First-principles data

formula & space group & case & theory & remark & result \\
\hline
surface reaction SiF$_{4}$* → SiF$_{3}$* + F* on the Si-terminated PtSi(011) surface (axes b < a < c) & - & - & harmonic transition-state theory on rev-vdW-DF2 & this method missed its lab check on barriers & log10 of the forward rate constant in s⁻¹ at 200 °C 3.1; log10 of the forward rate constant in s⁻¹ at 300 °C 4.6; log10 of the forward rate constant in s⁻¹ at 400 °C 5.6; log10 k$_{b}$ (s⁻¹ per site, unit coverages) at 300 °C -4.6; log₁₀ of the surface reaction probability per collision from the gas phase at 300 °C -8.7 \\
underdense amorphous InGaZnO$_{4}$ of density 5.24 g/cm³ & - & O atom (bonded to 1 In and 2 Ga; 3.54 Å from the defect) at an O vacancy (charge +2; the missing O was bonded to 2 Ga and 1 Zn; nearest metals Ga at 1.8 Å, Ga at 2.0 Å, Zn at 2.3 Å, Zn at 3.0 Å and Zn at 3.7 Å) & LAK on r2SCAN geometries & such values missed their lab check; a learned potential made the glass; includes a lasting rearrangement of the glass & ¹⁷O quadrupole coupling constant (C_Q) 5.08 MHz \\
Os & P6$_{3}$/mmc & freestanding (11$\bar{2}$0) thin film (t = 1.78 nm), thickness 13 ML, temperature 300 K, current direction [1$\bar{1}$00] & r2SCAN meta-GGA & not checked against measurements; the relaxation wasn't fully converged; magnetic here, unlike the bulk, perhaps spuriously; functionals differ widely on its moments & width-normalised Sharvin conductance G$_{Sh}$/W 14.1 G₀/nm; Sharvin conductance per unit cross section G$_{Sh}$/A 0.615 ×10¹⁵ S/m²; ballistic conductance per unit area relative to bulk 0.547; electrical conductivity normalized to the bulk value for the same constant relaxation time 0.236; majority-spin fraction of the ballistic conductance 51 % \\
gas-phase dissociative ionization e⁻ + GaCl2(OSiMe3) → GaCl(OSiMe3)⁺ (rearranged) + Cl + 2 e⁻ & - & - & ωB97M-V//ωB97X-D3(BJ) & not checked against measurements & thermochemical threshold at 0 K 10.21 eV \\
clean Ru(0001) & - & etch step NF3(g) → F (on 2 Ru) + 2 F (each on 3 Ru) + N (on 1 Ru) (NF3 breaking its N-F bond), cell area 1.01 nm² & rev-vdW-DF2//r2SCAN+rVV10 & not checked against measurements & adsorption energy before reaction (negative if bound) -0.46 eV; E(product) − E(separated reactants) -6.64 eV \\
β-Si$_{3}$N$_{4}$(0001) surface with 6.0 F atoms and 6.0 NH groups per nm² & - & etch step (*N)2(*NH)SiF + HF(g) + HF(g) → (*N)2SiF2···*NH2 + HF(g) (HF adding across the Si-N back bond (to *NH), with a second HF as the proton's relay), in-plane cell area of 1.50 nm² & RPBE//r2SCAN+rVV10 & not checked against measurements & energy of co-adsorption of both molecules prior to reaction (exothermic negative) -0.21 eV; net energy change from isolated reactants to isolated products 0.78 eV; adsorbed product complex energy with respect to the isolated reactants 0.73 eV; desorption energy of the gas-phase product 0.05 eV \\
polar orthorhombic (Pca21) Hf0.5Zr0.5O2 with Gd on 6.25% of the cation sites and compensating vacancies on 1.56% of the O sites & - & (111) film at +3% biaxial strain, one quasi-random Hf15Zr15Gd2O63 cell & r2SCAN+rVV10 & - & effective coordination number of Gd 6.5; mean bond distance of Gd to its bonded neighbours 2.320 Å; effective coordination number of Hf 6.5; mean bond distance of Hf to its bonded neighbours 2.141 Å; effective coordination number of Zr 6.3; mean bond distance of Zr to its bonded neighbours 2.146 Å \\
protolytic elimination of CH$_{4}$ from Ga(CH$_{3}$)$_{3}$ + HCOOH to form Ga(HCOO)(CH$_{3}$)$_{2}$ in the gas phase & - & - & transition-state theory with Eckart tunneling on r2SCAN-D4//ωB97X-D3(BJ) & the same calculation in ωB97M-V missed its lab check on rates; overstated, as the saddle lies below the reactants & log10 of the high-pressure-limit rate constant (cm³ molecule⁻¹ s⁻¹) at 100 °C -9.5; log10 of the high-pressure-limit rate constant (cm³ molecule⁻¹ s⁻¹) at 200 °C -10.1; log10 of the high-pressure-limit rate constant (cm³ molecule⁻¹ s⁻¹) at 300 °C -10.7; log10 of the high-pressure-limit rate constant (cm³ molecule⁻¹ s⁻¹) at 400 °C -11.2 \\
the gas-phase reaction Ge(NEt2)2 → Ge(NHEt)(NEt2) + C2H4 & - & - & ωB97M-V//PBE0-D3(BJ) & not checked against measurements & heat of reaction at 298 K (ΔH, negative if exothermic) 56.0 kJ/mol; ΔG (298 K, 1 bar) 4 kJ/mol; ΔG (500 K, 1 bar) -32 kJ/mol; ΔG (700 K, 1 bar) -67 kJ/mol \\
C$_{2}$H$_{2}$ on Al-terminated θ-CuAl$_{2}$(001) with 13.7 preadsorbed O atoms per nm² & - & A = 1.46 nm² & rev-vdW-DF2 & this method missed its lab check on clean surfaces; the surface itself rearranges; the layer rearranges into a lower form than its reference; an adsorbed state may be short-lived; the layer has a lower arrangement that the search missed; may include a further rebuilding of the surface & energy of adsorption (negative = exothermic) -1.43 eV; weakening of adsorption relative to the clean surface (positive if weaker) 0.79 eV \\
OH-terminated wz-CoO(0001), 5.7 bridge-bonded OH per nm², a model for cobalt's native oxide & - & reaction H2 → H* + H*, supercell area of 1.40 nm² & rev-vdW-DF2//r2SCAN+rVV10 & not checked against measurements; this method nearly closes the oxide's gap & ΔE$_{rxn}$ (separated reactants → adsorbed products) -0.23 eV \\
wurtzite AlN & - & cadmium-for-aluminum substitution, minimum-energy configuration at every charge state & r2SCAN meta-GGA & not checked against measurements & lowest eigenvalue of the elastic dipole tensor in charge state 0 (positive for lattice expansion) 9.3 eV; median of the three elastic dipole tensor eigenvalues for the defect with charge 0 (positive when the crystal tends to expand) 15.0 eV; maximum eigenvalue of the elastic dipole tensor P$_{ij}$ for q = 0 (positive = expansive) 15.0 eV \\
amorphous In-Zn oxide (In:Zn = 1:2) & - & In atom (bonded to 5 O and 1 H; to 5 O without the defect; 2.12 Å from the defect) at an O vacancy holding one H (charge +1; as H on metal; the missing O was bonded to 2 In and 2 Zn; nearest metals Zn at 2.0 Å, Zn at 2.1 Å, In at 2.1 Å, In at 2.4 Å and Zn at 3.4 Å) & HSE06 on r2SCAN geometries & such values missed their lab check, which had only other elements; a learned potential made the glass; the sign means little, as η is near 1 & ¹¹⁵In nuclear quadrupole coupling constant (C_Q) -207 MHz \\
atomic O adsorbed on Mo(110) precovered with 1.1 PhEt per nm² & - & 1.75 nm² cell, PhEt: ethylbenzene & rev-vdW-DF2 & this method missed its lab check on clean surfaces; the clean surface's cell may differ in width & weakening of adsorption relative to the clean surface (positive if weaker) -0.03 eV \\
4H-CSi & - & ruthenium-for-silicon substitution, lattice site of multiplicity 2 and Wyckoff letter b, bonded to 4 C, bond lengths averaging 1.89 Å & DD-RSH-CAM & less sure for a partly filled d or f shell & E(0/1+) - E$_{VBM}$ 0.81 eV; E$_{CBM}$ - E(0/1+) 2.52 eV; E(1-/0) - E$_{VBM}$ 2.83 eV; E$_{CBM}$ - E(1-/0) 0.50 eV \\
non-crystalline SiO$_{2}$ of normal mass density from a bond-switching simulation & - & reaction Si-O + NH3 → Si-NH2 + H-O of one molecule with one Si-O bond, typical-bond average, N = 3 & r2SCAN+rVV10 & barely checked against measurements; the glass is a bond-switching model; probably about 0.2 eV too low, to judge by coupled cluster on molecules; at some sites the attacked bond doesn't fully break; at some sites it includes the molecule's move from another atom, where it may react more easily & activation barrier ΔE‡ referenced to the molecule's most stable precursor state at the bond 2.07 eV \\